Formula  System  Functional  Remark  Harmonic wavenumber [cm-1]
otherwise hydrogen-saturated 2×1 silicon (001) surface  band of the Ge-Si stretch of SiH3 bonded to Ge (mixed with the motion of the slab's own bonds; one mode per cell) at the reacting site after the step SiH4(g) → SiH3* + H* (at the two atoms of one dimer (bare Si and bare Ge)), 2.4 nm² cell  DFT (PBEsol)  the product may have lower forms  346
bare Ru(0001)  band of the skeletal bend at N bonded to two C and two Ru (mixed with the antisymmetric Ru-N stretch of N bonded to two C and two Ru; skeletal bend at Ru bonded to N and 9 Ru; the 2nd highest in wavenumber of 3 such; one mode per cell) at the reacting site before the step NMe2* + H* → HNMe2 (earlier: HNMe2 dissociates at a bond to H), 1.0 nm² cell  DFT (PBEsol)  such values missed their lab check in r2SCAN+rVV10  418